First-principles data

SCAN+rVV10 gives a 2D sheet of tetragonal silicon(IV) selenide (space group P4̄m2) (thickness 1 layer) an electron effective mass of 0.24 m_e. PBEsol gives the monoclinic AuZn₅ (010) surface (space group P2₁/m) (slab thickness = 16.0 Å) a density of states within about 0.2 eV of the Fermi level of 0.284 states/eV per atom. DD-RSH-CAM predicts that a neutral Pt vacancy in PtSnS (space group Pca21) (24-atom cell) has a calculated gap between filled and empty levels of 0.139 eV. PBEsol gives a neutral Mg vacancy (site 2 of 2) in Mg7TiH16 (space group Fm-3m) (24-atom cell, from the pure elements) a formation energy of 2.0 eV. SCAN predicts that orthorhombic CsH₄Pd₂Rb₃ (space group Amm2) (remark: doubtful: it includes the strain energy of another functional's geometry) has an energy of mixing from Cs2PdH2 and Rb2PdH2 in the I4/mmm structure of 5.511 meV/atom. MACE-MPA-0 (machine-learned potential) predicts that orthorhombic Ir₃Mg₂Zn₃ (space group Amm2) has a shear modulus (Hill average) of 53.40 GPa, a Young's modulus (Hill average) of 142.2 GPa, a Poisson's ratio (Hill average) of 0.331, a longitudinal speed of sound in a polycrystal of 4.369 km/s, a transverse speed of sound in a polycrystal of 2.195 km/s and an elastic Debye temperature of 294.7 K. MVS predicts that the V_Cr× defect in tetragonal Al₅CoCr (space group P4/mmm) (28-atom simulation cell) has a density of states within about 0.4 eV of the Fermi level of 0.346 states/eV per atom, a spin polarisation near the Fermi level of 1.65 %, a net spin moment of the cell of 10.15 μB and a largest spin moment on one atom of 3.327 μB. r²SCAN+rVV10 gives the P_S defect (site 2 of 4) in trigonal Mo₃S₄Se₄Sn (space group P3m1) (substitution level 1/12) a density of states within about 0.4 eV of the Fermi level of 0.188 states/eV per atom. LDA predicts that a neutral Pt-on-Au antisite in PtPd3Au2 (space group P4/mmm) (24-atom cell) has a density of states within about 0.4 eV of the Fermi level of 1.224 states/eV per atom. DD-RSH-CAM gives monoclinic ordered Ga₀.₄Al₀.₆As (space group Cm) a calculated widest gap near the Fermi level of 2.007 eV and a calculated gap between filled and empty levels of 2.007 eV. v2-sregTM gives the tetragonal Al₅Co₂Ni (100) surface (space group I4mm) (slab thickness = 5.9 Å) a density of states within about 0.2 eV of the Fermi level of 0.592 states/eV per atom. HSE06 gives the hexagonal cadmium monoxide (0001) surface (space group P6₃/mmc) (slab thickness = 7.1 Å) a mean distance to the nearest neighbour of 2.227 Å, a distance between the film's outermost nuclei of 4.755 Å and a shortest distance between two atoms of 2.227 Å.